Simulation summary

B3LYP-D4/C-PCM with no outer waters gives aqueous-phase [Mg(NO3)(H2O)5]+ (octahedral, singlet, ligand bound by 1 O; ligand, in any protonation state: nitrate) a Mg–O(ligand) bond length of 2.116 angstrom, a shortest magnesium–water bond length of 2.069 angstrom and a largest Mg–Ow bond distance of 2.088 angstrom.